Computed values

Task: estimate the r²SCAN result for WV₃O₈ [No. 12].
Answer: volume 10.4 Å³/atom

Q: What does r²SCAN+D3(BJ) give for niobium disulphide [No. 194] (in the unit cell of NbSe₂)?
A: The mean distance to the nearest neighbour is 2.510 Å and the mean distance from the S site to its 3 nearest neighbours is 2.510 Å.

Task: estimate the GGA-PBEsol result for MgZnSn₂O₆ [No. 6].
Answer: volume 11.8 Å³/atom

Task: estimate the GGA-PBEsol result for zirconium monotelluride [No. 216].
Answer: density 5.507 g/cm³, mean distance to the nearest neighbour 2.778 Å, lattice constant a 6.415 Å and shortest distance from Zr to another atom 2.778 Å

Task: estimate the GGA-PBE result for CrMoB₂ [No. 119].
Answer: density of states within about 0.2 eV of the Fermi level 0.549 states/eV per atom

Task: estimate the GGA-PBEsol result for Cr₆Cu₂CN [No. 225] (biaxial ε∥ = +2.4%, (111) plane).
Answer: density of states within about 0.2 eV of the Fermi level 1.338 states/eV per atom, energy relative to the unstrained cell 11.60 meV/atom and mean in-plane stress, positive in tension 7.341 GPa

Task: estimate the GGA-PBE result for Ag₂Hg [No. 191].
Answer: bulk modulus 74 GPa

Q: What does LDA give for an ultrathin sheet of CuAlPBr (in-plane εxx = εyy = -0.5%) (remark: doubtful)?
A: The work function is 4.73 eV.